First-principles data

Formula & Space group & Theory & Hole mass (harmonic mean over directions) [m_e] \\
\hline
lanthanum yttrium oxide & P-3m1, No. 164 & PBE & 8.163 \\